DFT results

Ag₃PS₄ (space group #31), (100) slab, 11.3 Å film | PBEsol | mean nearest-neighbour (NN) spacing 2.204 angstrom | geometric slab thickness excluding atomic radii 11.03 angstrom | closest atom–atom distance 2.023 angstrom
TlInS2-III (space group P63/mmc), (11-20) surface, 5.7 Å film | PBEsol | mean nearest-neighbour (NN) spacing 2.602 angstrom | geometric slab thickness excluding atomic radii 4.361 angstrom | closest atom–atom distance 2.409 angstrom